DFT results

Compound & Space group & Method & Remark & Formation energy per atom [eV atom⁻¹] \\
\hline
CuC2NH2I & P-1, triclinic & r²SCAN+D4 & doubtful: it includes the strain energy of another functional's geometry & -0.1 \\